DFT results

## monoclinic LiSi₂O₂(AsO₄) (C2/c)
r2SCAN results
E_form: -2.46 eV per atom